| crystal | space group | case | theory | result |
|---|---|---|---|---|
| tetragonal Nb5Fe | P4/mmm | point defect Os_Fe, 1/4 substitution | DFT-PBEsol | lattice constant a 3.203 Å; lattice parameter c 9.632 Å; average distance from the dopant site to its 8 nearest neighbors 2.726 Å; relative change in volume per atom 0.983 % |
| rhombohedral ordered In0.75Ga0.25Se | R3m | point defect Zn_In (site 2 of 3), 1/12 substitution | r²SCAN+D3(BJ) | lattice constant a 3.958 Å; lattice parameter c 48.96 Å; average distance from the dopant site to its 4 nearest neighbors 2.498 Å; relative change in volume per atom -2.076 % |
| monoclinic Y3Ir2Ga9 | C2/m | point defect Si_Ga (8-fold site), 1/18 substitution | DFT (r2SCAN) | lattice constant a 13.11 Å; lattice parameter b 9.322 Å; lattice parameter c 4.238 Å; average distance from the dopant site to its 8 nearest neighbors 2.591 Å; relative change in volume per atom -0.661 % |
| PtBr2I2 | P-1 | Ga substituting for Pt, 1 in 6 | rVV10 | lattice constant a 6.844 Å; lattice parameter b 7.130 Å; lattice parameter c 7.161 Å; average distance from the dopant site to its 6 nearest neighbors 2.935 Å; relative change in volume per atom 1.067 % |
| tetragonal ScRhCuSi2 | I-4m2 | - | DFT (r2SCAN) | lattice constant a 3.863 Å; lattice parameter c 10.02 Å |
| Y2Ru2BSi2 | C2/m | - | DFT (r2SCAN) | lattice constant a 10.79 Å; lattice parameter b 4.141 Å; lattice parameter c 6.929 Å |
| SiSn | P3m1 | Pb substituting for Sn (site 1 of 4), 1 in 16 | DFT (r2SCAN) | lattice constant a 4.256 Å; lattice parameter c 13.92 Å; average distance from the dopant site to its 4 nearest neighbors 2.653 Å; relative change in volume per atom 0.536 % |
| tetragonal Pd3Si | I-4 | point defect Ag_Pd (14-fold site), 4.17% Ag doping | DFT (r2SCAN) | lattice constant a 9.815 Å; lattice parameter c 4.787 Å; average distance from the dopant site to its 14 nearest neighbors 2.849 Å; relative change in volume per atom 0.718 % |